DFT results

[GGA-PBEsol] Hf2Ta2CN3 (Pmmm): energy of formation = -1.4 eV per atom
[PET-OMat-S (machine-learned potential)] Mg2SeTe3Zn2 (P-4m2, #115): energy of formation = -0.7 eV per atom